Calculated properties

According to RPBE at r2SCAN's lattice, Li on Mg's site next to N on O's site in MgO [Fm-3m] (charge +3, Cs symmetry) has an average distance between the defect N atom and 2 neighboring O atoms of 1.397 Å and an average distance between the defect Li atom and 3 neighboring O atoms of 1.844 Å.
According to HSE06 at r2SCAN's lattice, a substitutional N impurity at the O site complexed with an Al monovacancy in rhombohedral LaAlO3 (C1-symmetric defect with net charge +2) has an average distance between the defect N atom and 2 neighboring O atoms of 1.247 Å.
At the RPBE at r2SCAN's lattice level, a substitutional Li impurity at the Ga site complexed with a substitutional N impurity at the O site in β-Ga2O3 (charge state +2, 3-fold coordinated O site and 4-fold coordinated Ga site, C1 symmetry) shows a ⟨d(N–O)⟩ (defect N, 2 neighbors, 80-site cell, 1 k-point) of 1.355 Å and a smallest bond length r(Li–O) at the defect centre (80-site cell, one-point Brillouin-zone sampling) of 1.761 Å.
According to HSE06 at r2SCAN's lattice, N on O's site next to a vacancy of La in hexagonal La2O3 [P-3m1] (charge +2, at a 4-fold site of O, C1 symmetry) has an average distance between the defect N atom and 2 neighboring O atoms of 1.247 Å.
According to PBEsol at r2SCAN's lattice, a substitutional N impurity at the O site complexed with a substitutional Sc impurity at the Hf site in HfO2 [Pca21] (C1-symmetric defect at the 3-fold O site, q = +2) has an average distance between the defect N atom and 2 neighboring O atoms of 1.456 Å.